compound, space group, system, method, remark, result
W(110) (clean surface), -, "reaction HfCp(OMe)3 → C8H13HfO3* + H* (by C-H scission; HfCp(OMe)3 = (cyclopentadienyl)trimethoxohafnium) at a full inhibitor layer of acetic acid (bound by AcOH → C2H3O2* + ½ H2; 7.4 per nm²), less one molecule per cell,, 10 Pa gas pressure, 1.48 nm² cell", transition-state theory on optB88-vdW//r2SCAN+rVV10, not checked against measurements; with estimated vibrations, "Arrhenius activation energy Ea with the adsorbed state as initial state, T = 250 °C 1.58 eV; log10 of the first-order rate constant for reaction of the adsorbed species, in s⁻¹, at 250 °C -8.2; log10 of the reactive uptake coefficient at 250 °C -22.9"
bixbyite Y2O3, -, "interstitial magnesium atom, at the energy minimum of the migration path", DFT-r2SCAN, a rival form or path lies close; not checked against measurements, "algebraically smallest eigenvalue of Pij, the elastic dipole tensor, in the +2 charge state with EF at the valence-band edge (positive if the crystal expands) 8.3 eV; intermediate principal component of the defect elastic dipole in charge state +2, Fermi energy at the valence-band maximum, positive for a defect that expands the host 9.3 eV; maximum eigenvalue of the elastic dipole tensor Pij for q = +2 and EF = E_VBM (positive = expansive) 11.6 eV"
"MgCp2 adsorbed on fluorinated monoclinic HfO2(-111), with 18.3 F per nm²", -, "coverage 0.76 per nm², intact", r2SCAN+rVV10, "partly dissociated, with a bond stretched by over 18%; the surface is metastable, as it has a lower form; a bond of the surface opens", sum of the net atomic Bader charges over the adsorbate 0.38 e; E_vac(after adsorption) − E_vac(before adsorption) -1.29 eV
amorphous In-Ga-Zn-O (In:Ga:Zn = 4:1:1), -, "Ga atom (bonded to 4 O; 2.37 Å from the defect) at interstitial H (charge -1; as a hydroxyl; nearest metals Ga at 2.4 Å, In at 2.6 Å, In at 2.7 Å, In at 2.8 Å and In at 3.2 Å)", DFT-r2SCAN, "such values missed their lab check; a learned potential made the glass; metals trap two of the electrons, and in HSE06 such forms are almost never as stable as charge +1; includes a lasting rearrangement of the glass; the sign means little, as η is near 1", quadrupole interaction constant C_Q of the ⁷¹Ga nucleus -18.2 MHz; asymmetry ηQ of the quadrupole coupling tensor 1
reaction C2* → 2 C* on Al-terminated γ-TiAl(110), -, -, optB88-vdW//rev-vdW-DF2, "the same calculation in rev-vdW-DF2 missed its lab check; the saddle has no imaginary mode on a rigid slab; the surface itself rearranges; the barrier may be too low, as DFT didn't follow the whole path", activation energy from the adsorbed reactant 0.87 eV
"Al(111) slab, initially bare, with F surface coverage of 4.8 atoms per square nanometre", -, "removal of one surface atom as AlF3(g), in-plane supercell area: 0.83 nm2", r2SCAN+rVV10, "not checked against measurements; a rebuilt layer, which a real surface needn't reach; an upper bound", "minimum removal energy over the sites sampled, any ligands coming from the surface 1.89 eV"
amorphous SiO2 with 4.1 OH per nm², -, "RuO4 adsorbed on a full inhibitor layer of trimethoxy(propyl)silane (bound by Si(nPr)(OMe)3 + H* → SiC5H13O2* + CH4O; 2.8 per nm²), less one molecule per cell,, 1.45 nm² cell, gas at 10 Pa", transition-state theory on r2SCAN+rVV10, not checked against measurements; one patch of a glass that a learned potential made; the slab has a lower form; with estimated vibrations, "log10 of the equilibrium fractional coverage by the intact molecule at 250 °C, ignoring reactions -5.6"
ring-C6 adsorbed on Si-terminated IrSi(011) (axes b < a < c), -, ring-C6: a ring of bare carbon atoms, rev-vdW-DF2, -, Bader net charge Q_ads -2.21 e; work function shift on adsorption at 1 adsorbate per 1.57 nm² 0.09 eV; highest-frequency harmonic mode of the adsorbate 1312 cm^-1
[Ce(NH3)(H2O)8]⁴⁺(aq), -, "tricapped trigonal prismatic, singlet", ωB97M-V/SMD//B3LYP-D4 with no outer waters, -, WBI(Ce–NH3) 0.55; minimum cerium–water Wiberg bond index 0.43; highest Wiberg bond index (WBI) between Ce and a coordinated water molecule 0.46
the aqueous equilibrium [Cu(H2O)4]⁺ + CH2N5⁻ ⇌ [Cu(CH2N5)(H2O)] + 3 H2O, -, "ligand, in any protonation state: 5-aminotetrazolate", r2SCAN-D4/SMD//B3LYP-D4 with 12 explicit outer waters, the same calculation in ωB97M-V/SMD missed its lab check; the method's mean absolute error on like measurements is 1.9 log units, log10 of the stability constant at 25 °C 8.1
the reaction N2H4* → 2 NH2* on Ru(0001) precovered with 9.8 NH per nm², -, 1.02 nm² cell, rev-vdW-DF2, "the barrier may be too high, as the path starts above the reactants' lowest state; the layer rearranges into a higher form than its reference, and a lower one may exist", "length of the breaking N-N bond at the TS 1.77 Å; modulus of the imaginary harmonic frequency of the transition structure on a rigid slab 479 cm^-1; q_ads(TS), net Bader charge -0.11 e; ZPVE correction to the forward barrier height -0.09 eV"
am-InGaZnO4, -, "Zn atom (bonded to 5 O; to 4 O without the defect; 3.78 Å from the defect) at interstitial H (charge -1; as a hydroxyl; nearest metals Zn at 2.3 Å, Ga at 2.4 Å, Zn at 2.6 Å, Ga at 2.7 Å and Zn at 2.7 Å)", HSE06 on r2SCAN geometries, "such values missed their lab check; a learned potential made the glass; the structure isn't a minimum in HSE06; it may ionize in a larger cell; metals trap two of the electrons, and in HSE06 such forms are almost never as stable as charge +1; includes a lasting rearrangement of the glass", ⁶⁷Zn NMR quadrupolar coupling parameter C_Q -21.5 MHz
interstitial O in a stack of amorphous HfO2 between TiN(001) electrodes, -, "1.7 Å from the electrode's outer plane at interface 1, 8.6×10¹³ per cm²", LAK, one site in one model; the defect moves or rebonds away from this site; includes a wider rearrangement of the stack; only its sign was checked against measurements, electron Schottky barrier shift (positive if the effective work function rises) 0.27 eV
ZrCuSi, Pnma, "r2SCAN structure, axes b < a < c", DFT-r2SCAN, -, ⟨vF⟩ 3.92 ×10⁵ m/s
"aqueous conversion of [SnF(H2O)3]⁺ (distorted seesaw, singlet) to [SnF(H2O)4]⁺ (square pyramidal, singlet)", -, reaction balanced with liquid water, LC-ωPBE-D3(BJ)/SMD//B3LYP-D4 with no outer waters, not checked against measurements, ΔG° at 25 °C 11.9 kJ mol⁻¹
atomic F adsorbed on amorphous Al2O3 with 7.2 F per nm², -, 0.90 adsorbates per nm², HSE06-D3//r2SCAN+rVV10, "not checked against measurements; one small patch, and a learned potential made the glass; the surface is metastable, as it has a lower form; a bond of the surface opens", adsorbate binding energy Eb (more negative = stronger binding) -2.26 eV; binding energy relative to ½ F2 (negative = more stable than ½ F2) -1.48 eV
a shorted capacitor of wurtzite Al0.67Sc0.33N (0001) between W(110) electrodes, -, "6 cation planes thick, ordered alloy with zigzag chains of the rarer cation, bcc W strained to fit the film, abrupt single-domain model, planes counted from the interface that the polarization points away from", r2SCAN+rVV10, not checked against measurements, LDOS at EF (cation plane 1) 0.046 per eV per cation; LDOS at EF (cation plane 2) 0.0045 per eV per cation; LDOS at EF (cation plane 3) 0.00079 per eV per cation; LDOS at EF (cation plane 4) 0.0012 per eV per cation; LDOS at EF (cation plane 5) 0.0091 per eV per cation; LDOS at EF (cation plane 6) 0.042 per eV per cation
gas-phase reaction Mo(NtBu)2(NH2)2 → Mo(NtBu)2(NH2) + NH2, -, -, a collision-limit estimate on r2SCAN-D4//PBE0-D3(BJ), not checked against measurements, common logarithm of an upper bound on the high-pressure-limit rate constant in s⁻¹ at 200 °C -19.5; common logarithm of an upper bound on the high-pressure-limit rate constant in s⁻¹ at 300 °C -12.8; common logarithm of an upper bound on the high-pressure-limit rate constant in s⁻¹ at 400 °C -8.2
3C-SiC, F-43m, "interstitial N, in its lowest form at each charge", DFT-HSE06, the spin is unsure; not checked against measurements, "ΔV_rel (q = +1, EF = EV) 10.4 Å^3; charge-state +1 relaxation volume, Fermi level pinned to the conduction band edge 9.9 Å^3; lowest (most negative or least positive) strain derivative of the formation energy among defect orientations, (001) biaxial tension, charge state +1, Fermi level at the valence band maximum -348 meV/%; (dE_f/dε_∥)_max over orientations, (001) biaxial strain, tension positive, q = +1, EF = E_VBM -33 meV/%; strain sensitivity of the defect formation energy under [110] uniaxial tensile stress, signed minimum over orientations (q = +1, Fermi level at VBM) -184 meV/%; maximum strain derivative of the defect formation energy over orientations, uniaxial tension along [110], charge state +1, Fermi level at the VBM -5 meV/%"
Hg(NH3)2(H2O)2²⁺ (aq), -, "four-coordinate seesaw, total spin 0", B3LYP-D4/C-PCM with 12 explicit outer waters, -, mean Hg–N(ammine) distance 2.106 Å; mean Hg–O(water) bond distance 2.739 Å; number of solute–outer water hydrogen bonds with the solute as donor 8; number of HOH···solute hydrogen bonds from the outer waters 1
"vacancy-compensated Co-doped Pca2₁ Hf0.5Zr0.5O2, Co on 3.12% of cation sites and vacancies on 1.56% of O sites", -, "zero stress, single Zr16Hf15CoO63 SQS cell, homogeneous polarization switching with polar and spacer layers interchanged", DFT (LDA), the same calculation in r2SCAN+rVV10 missed its lab check; real films switch at far lower fields, "intrinsic coercive field from the maximum slope of the switching path, forward 11.2 MV/cm; theoretical intrinsic coercivity from the steepest slope of the polarization-reversal path, backward 9.7 MV/cm"
Cl⁺ fragment ion production via e⁻ + ZrOCl2 → ZrOCl + Cl⁺ + 2e⁻ in the gas phase, -, -, r2SCAN-D4//ωB97X-D3(BJ), not checked against measurements, thermochemical threshold at 0 K 18.05 eV
"originally adsorbate-free Ge(100) with buckled dimer rows in p(2×2) order, with 1.6 Cl nm⁻² added by adsorption", -, in-plane supercell area: 1.28 nm2, HSE06//r2SCAN+rVV10, r2SCAN+rVV10 missed its lab check on level shifts, valence band maximum of the slab's upper half relative to vacuum -5.65 eV; CBM of the slab's upper half vs. vacuum -4.80 eV
reaction iPr-amd* → CH3CH(CH3)NCCH3* + CH3CH(CH3)N* on Si-terminated CoSi2(111), -, "iPr-amd: N,N'-diisopropylacetamidinate", harmonic transition-state theory on rev-vdW-DF2, this method missed its lab check on barriers, "log10 of the rate constant of the forward reaction in s⁻¹ at 200 °C 4.2; log10 of the rate constant of the forward reaction in s⁻¹ at 300 °C 5.8; log10 of the rate constant of the forward reaction in s⁻¹ at 400 °C 6.9; lg(k_rev/s⁻¹) at 300 °C, site-normalised, unit coverages 3.4"